amorphous InGaZnO₄, O atom (bonded to 3 In and 1 Zn; 3.55 Å from the defect) at interstitial H (charge -1; as a hydroxyl; nearest metals Zn at 2.4 Å, In at 2.6 Å, In at 2.6 Å, Zn at 2.8 Å and In at 3.2 Å) by HSE06 on r2SCAN geometries (remark: such values missed their lab check; a learned potential made the glass; it may ionize in a larger cell; metals trap two of the electrons, and in HSE06 such forms are almost never as stable as charge +1; includes a lasting rearrangement of the glass; the sign means little, as η is near 1) → quadrupole coupling C_Q of ¹⁷O -2.31 MHz